Computed values

When the gas-phase dissociative electron attachment e⁻ + CoFCl(tmeda) → CoF(tmeda)⁻ (as loosely held pieces) + Cl (tmeda: tetramethylethylenediamine) is calculated with B2GP-PLYP-D3(BJ)//ωB97X-D3(BJ) (remark: not checked against measurements), the thermochemical threshold energy at 0 K is 4.93 eV.